According to DFT-r2SCAN, CsEu(SeO4)2 (space group R-3) has an electrons per atom (filled shells, Se 4p) of 1.4, a band centre from the valence band top (filled shells, Se 4p) of -5.22 eV, an electrons per atom (filled shells, O 2p) of 4.8 and a band centre from the valence band top (filled shells, O 2p) of -2.07 eV. At the r2SCAN+rVV10 level, K2BaSnTe4 (space group I-42m) shows an electrons per atom (filled shells, K 3p) of 6.0, a band centre from the valence band top (filled shells, K 3p) of -13.67 eV, an electrons per atom (filled shells, Ba 5p) of 6.0, a band centre from the valence band top (filled shells, Ba 5p) of -13.16 eV, an electrons per atom (filled shells, Sn 5s) of 1.4 and a band centre from the valence band top (filled shells, Sn 5s) of -7.47 eV. According to r2SCAN+U+rVV10, Tl2CrBr4 (space group I4/mmm) has an electrons per atom (filled shells, Tl 6s) of 2.0, a band centre from the Fermi level (filled shells, Tl 6s) of -5.60 eV, an electrons per atom (filled shells, Tl 6p) of 0.8, an electrons per atom (filled shells, Cr 3d) of 4.7, a band centre from the Fermi level (filled shells, Cr 3d) of -2.74 eV and an electrons per atom (filled shells, Br 4p) of 5.4. According to DFT-r2SCAN, In3Ga13 (space group Pmm2) has an electrons per atom (filled shells, Ga 4p) of 1.9 and a band centre from the Fermi level (filled shells, Ga 4p) of -3.96 eV.